First-principles data

[PBEsol] SiO₂(101) (α-cristobalite, 4.9 single silanols/nm²), band of the symmetric C-H stretch of CH3 bonded to O (3 modes per cell) at the reacting site after the step Hf-O-H* + Ti(OMe)4 → Hf-O-Ti(OMe)3* + MeOH (earlier: HfCl4 binds at O-H and loses Cl as HCl, then H2O replaces the grafted group's Cl with OH, releasing HCl (three times)), simulation cell of 1.6 nm² (remark: such values missed their lab check in r2SCAN+rVV10; the product may have lower forms): harmonic wavenumber (intensity-weighted mean) = 2918 cm-1